Calculated properties

La/Ta co-substituted Pca2₁ Hf0.5Zr0.5O2 (La on 6.25% of cation sites, Ta on 6.25% of cation sites), (001) film, -2% biaxial strain, Hf14Zr14La2Ta2O64 SQS cell, homogeneous polarization switching via the tetragonal phase by HSE06 on r²SCAN+rVV10 geometries (remark: not checked against measurements) => switching barrier 38.9 meV per formula unit
polar orthorhombic (Pca21) HfO2 with Y on 6.25% of the cation sites and compensating vacancies on 1.56% of the O sites, (111) film at 0% biaxial strain, one quasi-random Hf30Y2O63 cell, lowest unconstrained path found for polarization reversal in 32 formula units by PBEsol (remark: not checked against measurements) => switching barrier 41.0 meV per formula unit